DFT results

compound, symmetry, system, functional, result
BiLa3Se2, No. 164, at 1.5 gigapascals, LAK, mean density of states in a window of roughly ±0.2 eV centred on EF 0.455 states/eV per atom
Sn4Fe, No. 124, -, HSE06 hybrid DFT, E_f 0.3 eV atom⁻¹